DFT results

a collision-limit estimate on r2SCAN-D4//PBE0-D3(BJ) with Lindemann falloff run on gas-phase reaction CH3CHO → CH3 + HCO (remark: not checked against measurements) finished: upper-limit log10 k (k in s⁻¹) at 300 °C with 100 Pa of N₂ as bath gas = -14.1
a collision-limit estimate on PBE0-D3(BJ) with Lindemann falloff run on gas-phase reaction WO2F → WO2 + F (remark: not checked against measurements) finished: upper-limit log10 k (k in s⁻¹) at 300 °C with 100 Pa of N₂ as bath gas = -40.4
a collision-limit estimate on ωB97M-V//PBE0-D3(BJ) with Lindemann falloff run on the gas-phase reaction Co(CH2CHCH2)(CO)3 → Co(CH2CHCH2)(CO)2 + CO (remark: not checked against measurements) finished: upper-limit log10 k (k in s⁻¹) at 300 °C with 100 Pa of N₂ as bath gas = 6.3
a collision-limit estimate on ωB97M-V//PBE0-D3(BJ) with Lindemann falloff run on the gas-phase reaction Ru(CO)4 → Ru(CO)3 + CO (remark: not checked against measurements) finished: upper-limit log10 k (k in s⁻¹) at 300 °C with 100 Pa of N₂ as bath gas = 2.4
transition-state theory on r2SCAN-D4//PBE0-D3(BJ) with Lindemann falloff run on gas-phase reaction Al(iPr-amd)Cl2 → AlHCl2 + CH3CH(CH3)NC(CH3)NC(CH3)CH3, iPr-amd: N,N'-diisopropylacetamidinate (remark: the same calculation in ωB97M-V missed its lab check on main-group rates; the saddle lies below the separated products; a bond opens before this saddle, over an unknown barrier) finished: upper-limit log10 k (k in s⁻¹) at 300 °C with 100 Pa of N₂ as bath gas = -8.3
a collision-limit estimate on PBE0-D3(BJ) with Lindemann falloff run on gas-phase reaction RuCl2(CO)3 → RuCl2(CO)2 + CO (remark: not checked against measurements) finished: upper-limit log10 k (k in s⁻¹) at 300 °C with 100 Pa of N₂ as bath gas = 3.6
a collision-limit estimate on CCSD(T)//PBE0-D3(BJ) with Lindemann falloff run on gas-phase reaction AlBrI2 → AlI2 + Br (remark: not checked against measurements) finished: upper-limit log10 k (k in s⁻¹) at 300 °C with 100 Pa of N₂ as bath gas = -22.7
a collision-limit estimate on r2SCAN-D4//PBE0-D3(BJ) with Lindemann falloff run on gas-phase reaction Mo(C6H6)(CO)3 → Mo(C6H6)(CO)2 + CO (remark: not checked against measurements) finished: upper-limit log10 k (k in s⁻¹) at 300 °C with 100 Pa of N₂ as bath gas = -3.7
a collision-limit estimate on CCSD(T)//PBE0-D3(BJ) with Lindemann falloff run on gas-phase reaction Al(N(CH3)2)2Cp → Al(N(CH3)2)2 + Cp (remark: not checked against measurements) finished: upper-limit log10 k (k in s⁻¹) at 300 °C with 100 Pa of N₂ as bath gas = -8.5
a collision-limit estimate on ωB97M(2)//PBE0-D3(BJ) with Lindemann falloff run on gas-phase reaction HN(CH3)2 → CH3NHCH2 + H (remark: not checked against measurements) finished: upper-limit log10 k (k in s⁻¹) at 300 °C with 100 Pa of N₂ as bath gas = -17.8
a collision-limit estimate on r2SCAN-D4//PBE0-D3(BJ) with Lindemann falloff run on the gas-phase reaction CH3CH(CH3)NCHCH3 → CH3CHCH3 + CH3CHN (remark: not checked against measurements) finished: upper-limit log10 k (k in s⁻¹) at 300 °C with 100 Pa of N₂ as bath gas = -4.8
a collision-limit estimate on CCSD(T)//PBE0-D3(BJ) with Lindemann falloff run on gas-phase reaction tmeda → 2 CH3N(CH2)CH3, tmeda: tetramethylethylenediamine (remark: not checked against measurements) finished: upper-limit log10 k (k in s⁻¹) at 300 °C with 100 Pa of N₂ as bath gas = -6.5
a collision-limit estimate on ωB97M-V//PBE0-D3(BJ) with Lindemann falloff run on the gas-phase reaction CH2CHCHCHCCH → CH2CCHCHCCH + H (remark: not checked against measurements) finished: upper-limit log10 k (k in s⁻¹) at 300 °C with 100 Pa of N₂ as bath gas = -18.8
a collision-limit estimate on r2SCAN-D4//PBE0-D3(BJ) with Lindemann falloff run on the gas-phase reaction SiF2 → SiF + F (remark: not checked against measurements) finished: upper-limit log10 k (k in s⁻¹) at 300 °C with 100 Pa of N₂ as bath gas = -47.4
a collision-limit estimate on r2SCAN-D4//PBE0-D3(BJ) with Lindemann falloff run on gas-phase reaction AlH2(iPr-amd) → AlH2(CH3CH(CH3)NC(CH3)NCHCH3) + CH3, iPr-amd: N,N'-diisopropylacetamidinate (remark: not checked against measurements; a structure keeps a stray imaginary mode) finished: upper-limit log10 k (k in s⁻¹) at 300 °C with 100 Pa of N₂ as bath gas = -6.1
a collision-limit estimate on ωB97M-V//PBE0-D3(BJ) with Lindemann falloff run on gas-phase reaction Al(Me-amd)(CH3)2 → Al(Me-amd)(CH3) + CH3, Me-amd: N,N'-dimethylacetamidinate (remark: not checked against measurements) finished: upper-limit log10 k (k in s⁻¹) at 300 °C with 100 Pa of N₂ as bath gas = -15.3
a collision-limit estimate on PBE0-D3(BJ) with Lindemann falloff run on gas-phase reaction BH2N(C(CH3)(NCH(CH3)2))(CH(CH3)2) → BH2N(C(CH3)(NCHCH3))(CH(CH3)2) + CH3 (remark: not checked against measurements) finished: upper-limit log10 k (k in s⁻¹) at 300 °C with 100 Pa of N₂ as bath gas = -8.9
a collision-limit estimate on PBE0-D3(BJ) with Lindemann falloff run on gas-phase reaction MoBr3 → MoBr2 + Br (remark: not checked against measurements) finished: upper-limit log10 k (k in s⁻¹) at 300 °C with 100 Pa of N₂ as bath gas = -15.8
a collision-limit estimate on ωB97M-V//PBE0-D3(BJ) with Lindemann falloff run on gas-phase reaction Si(CH3)3(OCH(CH2N(CH3)2)(CH3)) → Si(CH3)3(OCHCH3) + CH3N(CH2)CH3 (remark: not checked against measurements) finished: upper-limit log10 k (k in s⁻¹) at 300 °C with 100 Pa of N₂ as bath gas = -7.6
a collision-limit estimate on ωB97M-V//PBE0-D3(BJ) with Lindemann falloff run on gas-phase reaction Al(hfac)(CH3)2 → Al(CH3)2 + hfac, hfac: hexafluoroacetylacetonate (remark: not checked against measurements) finished: upper-limit log10 k (k in s⁻¹) at 300 °C with 100 Pa of N₂ as bath gas = -32.6
a collision-limit estimate on CCSD(T)//PBE0-D3(BJ) with Lindemann falloff run on the gas-phase reaction WOBr3 → WOBr2 + Br (remark: not checked against measurements; a ground state's spin is unsure) finished: upper-limit log10 k (k in s⁻¹) at 300 °C with 100 Pa of N₂ as bath gas = -11.7
a collision-limit estimate on ωB97M(2)//PBE0-D3(BJ) with Lindemann falloff run on gas-phase reaction SiH3OCH(CH2N(CH3)2)(CH3) → CH3N(CH2)CH3 + SiH3OCHCH3 (remark: not checked against measurements) finished: upper-limit log10 k (k in s⁻¹) at 300 °C with 100 Pa of N₂ as bath gas = -9.2
a collision-limit estimate on PBE0-D3(BJ) with Lindemann falloff run on gas-phase reaction Hacac → CH3C(O)CHC(CH2)OH + H, Hacac: acetylacetone (enol) (remark: not checked against measurements) finished: upper-limit log10 k (k in s⁻¹) at 300 °C with 100 Pa of N₂ as bath gas = -17.2
a collision-limit estimate on CCSD(T)//PBE0-D3(BJ) with Lindemann falloff run on the gas-phase reaction BHBr2 → BBr2 + H (remark: not checked against measurements) finished: upper-limit log10 k (k in s⁻¹) at 300 °C with 100 Pa of N₂ as bath gas = -26.5